r²SCAN gives rhombohedral AlBN2 in R3m, No. 160 (at 6 GPa) a change in volume of -2.195 %.
rev-vdW-DF2 predicts that Ga2Al2BP5 in R3m has an electron effective mass of 0.23 m_e.